Formula; Symmetry; System; Method; Remark; Result
Ca2TaMoO6; P21/c; (001) surface; r²SCAN+U; -; surface energy per unit area 1.44 J/m²
Pb2WO5 (110); C2/m; -; r²SCAN; -; surface energy per unit area 0.31 J/m²
La2O2(O2); C2/m; -; r²SCAN, of the electrons alone, at long wavelengths; -; "Δn 0.062; optical refractive index 2.023"
Bi3Cd5O12 (21-30); P-62m; -; r²SCAN; perhaps lowered by a distortion; surface energy per unit area 0.78 J/m²
SrAg2GeS4; I222; -; r²SCAN; -; total magnetic moment per atom 0.00 Bohr magnetons per atom
Ba3Y4O9; R3; -; HSE; -; total magnetic moment per atom 0.00 Bohr magnetons per atom
Ti4VSiSb2; I4/mcm; -; r²SCAN+rVV10; -; V/N 16.8 Å³/atom
Zr2AsTe2; R-3m; -; r²SCAN+D4; -; V/N 26.5 Å³/atom
Zr3Zn3N; Fd-3m; -; GGA-PBEsol; -; "mass per unit volume 7.47 g cm⁻³; energy relative to the most stable decomposition products -41 meV atom⁻¹; D(EF) 0.68 per eV per atom"
LaNiSn; Pnma; -; GGA-PBEsol; -; bulk modulus K 77 GPa
Tl5Al3Se8; P-42m; -; HSE; -; "calculated minimum direct energy gap 1.07 eV; bandgap calculated with spin–orbit coupling (SOC) 0.87 eV"
Mn4Al11 (10-1); P-1; -; r²SCAN; -; workfunction 4.25 eV